First-principles data

Task: estimate the ωB97M-V/SMD//B3LYP-D4 with no outer waters result for the aqueous conversion of [Sc(C6H5O7)(H2O)4] (distorted pentagonal bipyramidal, singlet, ligand bound by 1 alcohol O and 2 carboxyl O, protonated at carboxyl O) to [Sc(C6H5O7)(H2O)3] (octahedral, singlet, ligand bound by 1 alcohol O and 2 carboxyl O, protonated at carboxyl O) (balanced by liquid water; ligand, in any protonation state: citrate) (remark: not checked against measurements).
Answer: standard Gibbs energy change at 25 °C 1.1 kJ/mol